Calculated properties

amorphous InGaZnO4, Ga atom (neighbours O at 1.83, 1.86, 1.86 and 1.88 Å; nearest metal Zn at 3.08 Å; 4.58 Å from the defect) at an O vacancy (charge +1; the missing O was bonded to 1 In and 3 Zn; nearest metals Zn at 1.9 Å, Zn at 2.1 Å, In at 2.1 Å, Zn at 2.5 Å and Ga at 3.3 Å) / DFT (r2SCAN) (remark: a learned potential made the glass; it may ionize in a larger cell; this form is never the stable one in HSE06) / spin-up minus spin-down s-electron count in the atomic PAW sphere 0.007 electrons / l = 1 projected spin population in the atom's PAW augmentation sphere 0.005 electrons / spin-up minus spin-down d occupation in the atom's PAW sphere 0.001 electrons